| crystal | symmetry | system | method | remark | result |
|---|---|---|---|---|---|
| monoclinic Sc11Bi12YO48 | C2 | - | r²SCANh | - | magnetization M 0.00 μ_B/atom |
| orthorhombic Sn2SrO3 (011) | Pnma | - | r2SCAN | - | surface energy per unit area 0.39 J/m² |
| ilmenite-type TiZnO3 | R-3 | - | r2SCAN | - | m*_DOS,e 14.16 m₀; m*_DOS,h 6.48 m₀; smallest vertical gap to the next band up among states near the conduction band edge 0.06 eV; lightest principal electron mass 2.96 m₀; electron effective mass in the heaviest direction 7.01 m₀; energy of the lowest opposite-spin conduction state above the conduction band minimum 0.00 eV |
| rhombohedral NbInO3 | R3m | - | r2SCAN | - | crystallographic density D_x 6.19 g/cm3; decomposition energy ΔE_d (compound minus competing phases) 179 meV atom⁻¹; atomization energy per atom 5.63 eV/atom |
| tetragonal BeCd4Te5 | I-4 | - | TASK | - | calculated energy difference ΔE_g between the smallest direct and fundamental band gaps in TASK 0.00 eV |
| L12 In3Sc (111) | - | - | r2SCAN | - | adsorption energy of the undissociated H2 molecule with the r²SCAN meta-GGA -0.28 eV |
| tetragonal ZnPd6Ta | P4/mmm | - | r2SCAN | - | magnetization M 0.00 μ_B/atom |
| monoclinic Rh2MgTe4 | C2/m | scheme: MBD-FI, parts: layers | HSE06+TS (on r²SCAN's structures, with its gain from restacking) | - | exfoliation energy from HSE06 with the Tkatchenko–Scheffler correction 32.8 meV/Å^2 |
| tetragonal CdHg4TeSe4 | I-4m2 | - | PBEsol | - | atomic volume 29.8 Å³ per atom |
| tetragonal Ti4HfN4 | I4/m | - | r2SCAN | - | work function of the most stable termination of the lowest-energy facet under the most N-rich conditions 2.80 eV |
| Nb5Te4 | I4/m | (110) surface | r²SCAN+rVV10 | - | work function 3.90 eV |
| hexagonal Re2Y | P6_3/mmc | - | r²SCAN+rVV10 | - | crystallographic density D_x 13.86 g/cm3; decomposition energy ΔE_d (compound minus competing phases) -165 meV atom⁻¹; atomization energy per atom 6.99 eV/atom; DOS at the Fermi level 0.71 per eV per atom |
| orthorhombic ZrSrO3 (010) | Cmcm | - | r²SCAN+rVV10 | - | surface energy per unit area 1.45 J/m² |
| monoclinic Hf12HgCa7O32 | Cm | - | r2SCAN | - | crystallographic density D_x 7.10 g/cm3; decomposition energy ΔE_d (compound minus competing phases) 75 meV atom⁻¹; atomization energy per atom 7.00 eV/atom |
| orthorhombic LaBO3 | Pnma | neutral O monovacancy | HSE06 | - | vacancy-induced Δμ_tot 0.00 μB |
| CuHg2GaSe4 | I-4 | - | r²SCAN+rVV10 | - | ΔH_f -0.40 eV/atom |
| δ′-NbN | P63/mmc | interstitial C | r2SCAN | - | binding energy of an extra carbon atom to the host lattice -5.06 eV; change in cell volume induced by one extra carbon atom 10.9 Å³; change in total magnetization of the cell upon insertion of one C atom 0.00 μB |
| tetragonal ScY4Si2B8 | P4/mbm | - | r2SCAN | - | bulk modulus B_0 135 GPa |
| monoclinic Zr8C2N3 (110) | C2/m | - | r2SCAN | - | surface energy per unit area 2.13 J/m² |
| chalcopyrite MgSiAs2 | I-42d | - | HSE06 | - | hole Fermi surface complexity factor (HSE06) 0.9; minimum effective mass of holes over all directions at the HSE06 level 0.24 m₀; HSE06 hole effective mass along the heaviest direction 0.51 m₀; min[E_VB1(k) − E_VB2(k)] for the top two valence bands near the VBM (HSE06) 0.23 eV; assured HSE06 complexity factor for holes 0.9; assured HSE06 hole DOS effective mass 0.35 m₀ |
| AlGdO3 perovskite | - | neutral Al monovacancy | r2SCAN | - | vacancy-induced Δμ_tot 1 μB |
| monoclinic Pb3B2O6 | C2/m | - | HSE06+D3 | - | atomic volume 14.8 Å³ per atom |
| anti-CdI2-type Ti2O (01-11) | - | - | r2SCAN | - | r2SCAN-calculated adsorption energy E_ads for CO -3.313 eV |
| orthorhombic HgMg2Te3 | Imm2 | - | r²SCAN+rVV10 | - | ΔH_f -0.73 eV/atom |
| tetragonal InAg2BSe4 | I-4 | - | HSE06 | - | calculated minimum direct band gap 1.67 eV; calculated energy gap including spin-orbit interaction 1.55 eV |
| Hg2CdTe3 | Cc | interstitial Zn | a hydrogen-like model (on r²SCAN+rVV10's band mass) | a hydrogen-like estimate | defect donor level below the conduction band edge 0.00 eV; depth ΔE of the deepest defect level from the closer of E_c and E_v 0.01 eV |
| cubic In2Ni6Gd3 | Im-3m | - | r2SCAN | - | ΔH_f -0.34 eV/atom |
| cubic MoTa7 | Im-3m | - | r2SCAN | - | atomic volume 17.7 Å³ per atom |
| orthorhombic BaSiN2 | Cmce | - | an optimally tuned hybrid (PBE-based) | - | optimally tuned α_SR 22.6 %; Wannier spread Ω of the orbital used for tuning 2.36 Å² |
| monoclinic Sr2MgB2O6 (001) | C2/m | - | r2SCAN | - | surface energy per unit area 0.60 J/m² |
| rhombohedral Ni3O8 | R-3 | - | r2SCAN | - | ΔH_f -0.56 eV/atom |
| tetragonal Ru3Sm2Ge5 | P4/mnc | - | r2SCAN | - | crystallographic density D_x 9.10 g/cm3; decomposition energy ΔE_d (compound minus competing phases) 6 meV atom⁻¹; DOS at the Fermi level 0.29 per eV per atom |